First-principles data

## tetragonal Ni$_{9}$Sn$_{2}$Sb (I4/mmm, #139), neutral $\mathrm{V_{Ni}}$ (site 2 of 4), supercell of 48 atoms
r²SCAN results
density of states within about 0.4 eV of the Fermi energy: 0.854 states/eV per atom

## tetragonal ZrTaV$_{2}$Ge$_{2}$ (P4mm, #99), $\mathrm{Hf_{Zr}}$, 1 out of 4
HSE06 results
ΔE$_{sub}$: 0.18 eV

## tetragonal Mg$_{5}$STe$_{4}$ (100) surface (I$\bar{4}$m2, #119), film 6.7 angstroms in thickness
mBEEF results
remark: doubtful: it includes the strain energy of another functional's geometry
surface energy γ: 0.41 J/m2

## orthorhombic Zr$_{5}$In (100) surface (Cmmm, #65), film 8.8 angstroms in thickness
vdW-DF results
remark: doubtful: it includes the strain energy of another functional's geometry
surface energy γ: 1.52 J/m2